Simulation summary

r2SCAN gives Bi2Se in P-3m1 (+3% biaxial strain in the (10-10) plane, other dimensions held) a calculated band gap Eg of 0.00 eV.